formula  space group  system  theory  remark  result
laurionite-type HIOPb  -  antimony at the lead position, 12.5% Sb doping  optB88-vdW  -  net spin magnetic moment per cell 0.997 μB; maximum spin magnetic moment on a single atom 0.324 μB
B20 ruthenium monosilicide  -  iridium at the ruthenium position, 25% Ir doping  MN12-SX  doubtful  net spin magnetic moment per cell 1 μB; maximum spin magnetic moment on a single atom 0.332 μB
RbH4VO2F4  C2/c  neutral F vacancy (site 2 of 2), 24-atom cell  r²SCAN  -  net spin magnetic moment per cell 5 μB; maximum spin magnetic moment on a single atom 2.200 μB
Rb2CuVS4  Fddd  Mo substituting for V, 1 in 4  SOGGA  -  net spin magnetic moment per cell 1.001 μB; maximum spin magnetic moment on a single atom 0.579 μB
spinel zinc gallate  -  rhodium at the zinc position, 12.5% Rh doping  GGA-PBEsol  -  net spin magnetic moment per cell 3 μB; maximum spin magnetic moment on a single atom 1.868 μB
Sc2In3GaN6  P3m1  Hg substituting for In (site 1 of 3), 1 in 9  mTASK  -  net spin magnetic moment per cell 1 μB; maximum spin magnetic moment on a single atom 0.168 μB
Ba2MgTeO6  Fm-3m  V substituting for Te, 1 in 4  r²SCAN  -  net spin magnetic moment per cell 1 μB; maximum spin magnetic moment on a single atom 0.138 μB
K3CrO8  I-42m  Ba substituting for K (12-fold site), 1 in 6  r2SCAN+rVV10  -  net spin magnetic moment per cell 3 μB; maximum spin magnetic moment on a single atom 1.512 μB
BiF6HgNa  P3  neutral vacancy on the fluorine sublattice (next to 1 Bi, 8 F, 2 Hg and 1 Na), simulation box of 27 atoms  GGA-PBEsol  -  net spin magnetic moment per cell 1 μB; maximum spin magnetic moment on a single atom 0.262 μB
LSO (Lu2SiO5)  P2_1/c  tungsten at the lutetium position (site 2 of 2), substituted fraction x = 1/8  r2SCAN+D3(BJ)  -  net spin magnetic moment per cell 3 μB; maximum spin magnetic moment on a single atom 1.680 μB
CaHfLa2O6  R3  antimony at the hafnium position, substituted fraction x = 1/4  WC  -  net spin magnetic moment per cell 1 μB; maximum spin magnetic moment on a single atom 0.259 μB
Mn2O8Sn3  C2/m  nitrogen at the oxygen position (next to 3 Sn), substituted fraction x = 1/16  N12  -  net spin magnetic moment per cell 19 μB; maximum spin magnetic moment on a single atom 4.351 μB
alpha2-trititanium aluminide  -  strontium at the titanium position, substituted fraction x = 1/18  MS-B86bl  -  net spin magnetic moment per cell 2.018 μB; maximum spin magnetic moment on a single atom 0.310 μB
BiHf2NaO6  Imm2  neutral native sodium interstitial, simulation box of 30 atoms  r²SCAN  -  net spin magnetic moment per cell 1 μB
gamma-gallium selenide  R3m  tantalum at the selenium position (site 1 of 2), 12.5% Ta doping  r2SCAN+rVV10  -  net spin magnetic moment per cell 1 μB; maximum spin magnetic moment on a single atom 0.799 μB
wolframite-type gallium tantalate  -  nickel at the gallium position, 12.5% Ni doping  SCAN+rVV10  -  net spin magnetic moment per cell 1 μB; maximum spin magnetic moment on a single atom 1.043 μB
F6HgRh  R-3  antimony at the mercury position, substituted fraction x = 1/4  AM05  -  net spin magnetic moment per cell 3 μB; maximum spin magnetic moment on a single atom 0.598 μB
InAl5PAs5  P3m1  neutral In vacancy, 48-atom cell  GGA-PBEsol  -  net spin magnetic moment per cell 0.945 μB; maximum spin magnetic moment on a single atom 0.308 μB
Sc2S3  Fddd  Ni substituting for Sc (site 2 of 2), 1 in 16  LDA  -  net spin magnetic moment per cell 0.999 μB; maximum spin magnetic moment on a single atom 0.626 μB
GePtS2Se  C2/m  phosphorus at the sulfur position (2-fold site), 8.33% P doping  rVV10  -  net spin magnetic moment per cell 1 μB; maximum spin magnetic moment on a single atom 0.410 μB
Br6K2SnSr  R3  neutral vacancy on the bromine sublattice (site 1 of 2), simulation box of 30 atoms  r2SCAN+D3(BJ)  -  net spin magnetic moment per cell 1 μB; maximum spin magnetic moment on a single atom 0.374 μB
LaO6Sc2Y  Pmn2_1  neutral vacancy on the lanthanum sublattice, simulation box of 40 atoms  r2SCAN+D3(BJ)  -  net spin magnetic moment per cell 3 μB; maximum spin magnetic moment on a single atom 0.659 μB
strontium orthogermanate (Sr2GeO4)  P2_1/m  neutral fluorine interstitial, simulation box of 28 atoms  AM05  -  net spin magnetic moment per cell 1 μB; maximum spin magnetic moment on a single atom 0.412 μB
GaAlBN3  Cmc21  neutral N vacancy (site 1 of 3), 24-atom cell  r²SCAN  doubtful  net spin magnetic moment per cell 0.500 μB; maximum spin magnetic moment on a single atom 0.051 μB